KCrBi2O7 (C2)
functional: DFT-PBEsol
⟨d⟩ from the Bi site to its 4 NNs: 2.230 Å

Al<sub>3</sub>BiO<sub>6</sub> (Cm)
functional: DFT-PBE
⟨d⟩ from the Bi site to its 4 NNs: 2.278 Å

AsBi<sub>2</sub>O<sub>8</sub>P (C2)
functional: DFT-PBE
⟨d⟩ from the Bi site to its 4 NNs: 2.352 Å

Ga3PBiSb (Cm)
functional: DFT-PBEsol
⟨d⟩ from the Bi site to its 4 NNs: 2.707 Å

AlBi3Ga3P (No. 8)
functional: DFT-PBE
⟨d⟩ from the Bi site to its 4 NNs: 2.766 Å

In4AlP4Bi (Cm)
functional: DFT-PBE
⟨d⟩ from the Bi site to its 4 NNs: 2.840 Å

Al<sub>3</sub>As<sub>4</sub>Bi<sub>2</sub>Ga<sub>3</sub> (Cm)
functional: DFT-PBE
⟨d⟩ from the Bi site to its 4 NNs: 2.738 Å

AlBiO<sub>3</sub> (C2/m)
functional: DFT-PBE
⟨d⟩ from the Bi site to its 4 NNs: 2.289 Å